Calculated properties

Q: What does r2SCAN+U give for CrP<sub>4</sub>O<sub>12</sub> (C2/c)?
A: The P–O nearest-neighbor distance is 1.46 Å and the Cr–O nearest-neighbor distance is 1.89 Å.

Q: What does r²SCAN give for Sr<sub>4</sub>CaNb<sub>3</sub>O<sub>12</sub> (Im-3m)?
A: The Nb–O nearest-neighbor distance is 1.91 Å, the Ca–O nearest-neighbor distance is 2.18 Å and the Sr–O nearest-neighbor distance is 2.90 Å.

Q: What does r²SCAN give for LiSrLaTeO<sub>6</sub> (F-43m)?
A: The Te–O nearest-neighbor distance is 1.91 Å, the Li–O nearest-neighbor distance is 2.03 Å, the La–O nearest-neighbor distance is 2.78 Å and the Sr–O nearest-neighbor distance is 2.78 Å.

Task: estimate the r²SCAN result for LiTaS3 (C2/m).
Answer: Ta–S nearest-neighbor distance 2.44 Å and Li–S nearest-neighbor distance 2.56 Å

Task: estimate the r2SCAN+rVV10 result for dirubidium tetrathiomolybdate (Pnma).
Answer: Mo–S nearest-neighbor distance 2.18 Å and Rb–S nearest-neighbor distance 3.26 Å

Task: estimate the r2SCAN+rVV10 result for Ba<sub>3</sub>Sr<sub>2</sub>Mg<sub>2</sub>Au<sub>4</sub> (P-3m1).
Answer: Mg–Au nearest-neighbor distance 2.72 Å, Sr–Au nearest-neighbor distance 3.12 Å and Ba–Au nearest-neighbor distance 3.31 Å

Q: What does r²SCAN give for Ba<sub>3</sub>Pd<sub>7</sub>B<sub>2</sub> (R-3m)?
A: The Pd–B nearest-neighbor distance is 2.18 Å, the nearest-neighbour Pd–Pd distance is 2.83 Å and the Ba–Pd nearest-neighbor distance is 3.21 Å.

Q: What does r²SCAN give for zinc metasilicate (Ibam)?
A: The Si–O nearest-neighbor distance is 1.62 Å and the Zn–O nearest-neighbor distance is 1.95 Å.

Q: What does r2SCAN+rVV10 give for RbTlGeI<sub>4</sub> (I4mm)?
A: The Ge–I nearest-neighbor distance is 2.85 Å, the Tl–I nearest-neighbor distance is 3.33 Å and the Rb–I nearest-neighbor distance is 3.52 Å.

Q: What does r²SCAN give for La<sub>8</sub>CuAg<sub>2</sub> (C2/m)?
A: The La–Ag nearest-neighbor distance is 3.04 Å and the La–Cu nearest-neighbor distance is 3.11 Å.

Task: estimate the r2SCAN+rVV10 result for C<sub>10</sub>H<sub>8</sub>N<sub>4</sub>I<sub>4</sub> (P-1).
Answer: C–H nearest-neighbor distance 1.08 Å, nearest-neighbour N–N distance 1.25 Å, C–N nearest-neighbor distance 1.34 Å, nearest-neighbour C–C distance 1.38 Å, N–I nearest-neighbor distance 2.39 Å and nearest-neighbour I–I distance 2.84 Å

Q: What does r²SCAN give for K3Mg2CdF9 (P-3m1)?
A: The Mg–F nearest-neighbor distance is 1.97 Å, the Cd–F nearest-neighbor distance is 2.19 Å and the K–F nearest-neighbor distance is 2.87 Å.

Task: estimate the r²SCAN result for EuY3V4O16 (C222).
Answer: V–O nearest-neighbor distance 1.71 Å, Y–O nearest-neighbor distance 2.30 Å and Eu–O nearest-neighbor distance 2.35 Å

Task: estimate the r²SCAN result for NiPdZnAl (P4mm).
Answer: Ni–Al nearest-neighbor distance 2.47 Å, Ni–Zn nearest-neighbor distance 2.50 Å and Pd–Al nearest-neighbor distance 2.60 Å

Task: estimate the r²SCAN result for Zr<sub>3</sub>TiIn (Cmcm).
Answer: Zr–Ti nearest-neighbor distance 2.99 Å and Zr–In nearest-neighbor distance 3.06 Å

Q: What does r2SCAN+rVV10 give for C<sub>5</sub>H<sub>8</sub>N<sub>6</sub>O (P2<sub>1</sub>/c)?
A: The H–N nearest-neighbor distance is 1.01 Å, the C–N nearest-neighbor distance is 1.16 Å, the C–O nearest-neighbor distance is 1.26 Å and the nearest-neighbour C–C distance is 1.39 Å.

Task: estimate the r²SCAN result for YAg<sub>4</sub>Ga<sub>2</sub> (Cmmm).
Answer: nearest-neighbour Ga–Ga distance 2.39 Å, Ag–Ga nearest-neighbor distance 2.59 Å and Y–Ga nearest-neighbor distance 3.22 Å

Task: estimate the r²SCAN result for YPtAl3 (I4mm).
Answer: Pt–Al nearest-neighbor distance 2.40 Å and Y–Al nearest-neighbor distance 3.13 Å

Task: estimate the r2SCAN+rVV10 result for Dy2GeBr2 (P-3m1).
Answer: Dy–Ge nearest-neighbor distance 2.85 Å and Dy–Br nearest-neighbor distance 2.94 Å

Q: What does r²SCAN give for FeCu<sub>3</sub>Al<sub>4</sub> (P4/mmm)?
A: The Fe–Al nearest-neighbor distance is 2.45 Å and the Cu–Al nearest-neighbor distance is 2.55 Å.

Task: estimate the r2SCAN+rVV10 result for Mn<sub>2</sub>IrS<sub>6</sub> (P-1).
Answer: Mn–S nearest-neighbor distance 2.30 Å and Ir–S nearest-neighbor distance 2.33 Å

Task: estimate the r²SCAN result for ZrRhPdZn (F-43m).
Answer: Rh–Zn nearest-neighbor distance 2.74 Å and Zr–Pd nearest-neighbor distance 2.74 Å

Task: estimate the r²SCAN result for Ni<sub>9</sub>Pt<sub>2</sub>Cu (P4/mmm).
Answer: Ni–Cu nearest-neighbor distance 2.47 Å, nearest-neighbour Ni–Ni distance 2.47 Å and Ni–Pt nearest-neighbor distance 2.55 Å

Q: What does r²SCAN give for CaRu2Al9 (P6/mmm)?
A: The Ru–Al nearest-neighbor distance is 2.46 Å and the nearest-neighbour Ca–Ca distance is 3.25 Å.

Q: What does r2SCAN+U give for CuInVO<sub>5</sub> (P2<sub>1</sub>/c)?
A: The V–O nearest-neighbor distance is 1.65 Å, the Cu–O nearest-neighbor distance is 1.93 Å and the In–O nearest-neighbor distance is 2.12 Å.

Q: What does r²SCAN give for BaRu<sub>2</sub>Ga<sub>9</sub> (P6/mmm)?
A: The Ru–Ga nearest-neighbor distance is 2.36 Å and the Ba–Ga nearest-neighbor distance is 3.53 Å.

Task: estimate the r²SCAN result for Sc<sub>6</sub>O (P-31m).
Answer: Sc–O nearest-neighbor distance 2.25 Å

Task: estimate the r2SCAN+rVV10 result for Cs<sub>2</sub>Ga<sub>6</sub>Ge<sub>3</sub>Te<sub>14</sub> (P-3m1).
Answer: nearest-neighbour Ge–Ge distance 2.43 Å, Ge–Te nearest-neighbor distance 2.58 Å, Ga–Te nearest-neighbor distance 2.61 Å and Cs–Te nearest-neighbor distance 4.14 Å

Q: What does r²SCAN give for CaGaF<sub>6</sub> (Fm-3m)?
A: The Ga–F nearest-neighbor distance is 1.88 Å and the Ca–F nearest-neighbor distance is 2.24 Å.

Q: What does r²SCAN give for MgAgAu<sub>2</sub>Al<sub>2</sub> (P-3m1)?
A: The Au–Al nearest-neighbor distance is 2.61 Å, the Ag–Al nearest-neighbor distance is 2.88 Å and the Mg–Ag nearest-neighbor distance is 2.88 Å.

Task: estimate the r2SCAN+rVV10 result for Rb<sub>2</sub>CrVS<sub>4</sub> (C2/c).
Answer: V–S nearest-neighbor distance 2.21 Å, Cr–S nearest-neighbor distance 2.26 Å and Rb–S nearest-neighbor distance 3.43 Å

Q: What does r²SCAN give for ZrTiTe (Pnma)?
A: The Ti–Te nearest-neighbor distance is 2.73 Å and the Zr–Te nearest-neighbor distance is 2.93 Å.